Computed values

Compound & Functional & Remark & Energy splitting to the next level [meV] \\
\hline
strained GaP:Zn with N_Zn = 1×10¹³ cm⁻³ and ε = +0.6% & VASP (r²SCAN) & the next with an even envelope & 34.9 \\
GaAs with 1×10¹³ cm⁻³ Zn at +0.45% strain & VASP (r²SCAN) & the next with an even envelope & 17.0 \\
Si with 1×10¹⁵ cm⁻³ Ga at +0.4% strain & VASP (r²SCAN) & the next with an even envelope & 29.6 \\
Ge-doped GaAs (1×10¹⁶ cm⁻³) under +0.4% strain & VASP (r²SCAN) & the next with an even envelope & 16.3 \\
strained InP:C with N_C = 4×10¹³ cm⁻³ and ε = +0.6% & effective-mass theory with HSE06 parameters and dopant level & the next with an even envelope & 27.3 \\
Cd-doped InP (8×10¹⁶ cm⁻³) under +0.1% strain & VASP (PBEsol) & the next with an even envelope & 3.80 \\
GaP with 1.5×10¹³ cm⁻³ Mg at +0.6% strain & VASP (PBEsol) & the next with an even envelope & 31.2 \\
Si with 5×10¹⁶ cm⁻³ Bi at −0.08% strain & VASP (PBEsol) & the next with an even envelope & 18.2 \\